First-principles data

| Formula | Method | Remark | Result |
|---|---|---|---|
| NiSi2 on ZnS(110) | r²SCAN with HSE06 band edges | this method failed a lab check: a barrier's change between two contacts on one III–V crystal; this method failed a lab check: a barrier's change between two nitrides or other such compounds on Si or Ge | electron Schottky barrier 1.70 eV; hole Schottky barrier 1.66 eV |
| Hf(0001) on a BaMg2Bi2(0001) substrate | r²SCAN+rVV10 with HSE06 band edges | this method failed a lab check: a barrier's change between two metals on one substrate | electron Schottky barrier -0.0670 eV |
| NbSe2 homobilayer (parent space group 160) | r²SCAN+rVV10 | this method failed a lab check: work of separation | separation work 0.363 J/m^2 |
| Ge/Si1−xSnx (x = 0.125) heterostructure, pseudomorphic on Si0.1875Ge0.8125(110) | HSE06 with spin–orbit coupling | - | barrier height for electrons going from Ge to Si0.875Sn0.125 -0.304 eV; barrier height for holes going from Ge to Si0.875Sn0.125 0.484 eV; calculated band gap of Ge 0.662 eV; calculated band gap of Si0.875Sn0.125 0.842 eV |
| AgInTe2(110)/CsHgF3(110) stack | r²SCAN+rVV10 | - | interface separation energy 0.968 J/m^2; shortest distance across the interface 2.07 Å; interfacial dipole -0.210 eV |
| BaSnO3(100)/Ba3In2O6(001) interface | r²SCAN+rVV10 with HSE06 band edges | - | barrier height for holes going from BaSnO3 to Ba3In2O6 -0.826 eV; barrier height for electrons going from Ba3In2O6 to BaSnO3 -0.358 eV |
| LaTe(100)/Cu(111) stack, lattice match 4 | r²SCAN+rVV10 | - | interface separation energy 1.66 J/m^2; shortest distance across the interface 2.72 Å; Φ(LaTe) − Φ(Cu) -1.79 eV |
| Tl(0001) on a δ-MoN-type MoN(10−10) substrate | r²SCAN+rVV10 | - | work of interfacial separation per unit area 1.11 J/m^2; work of adhesion (limited to the metal's work of cohesion) 0.938 J/m^2; Young's contact angle 0 degrees; interfacial separation 2.33 Å |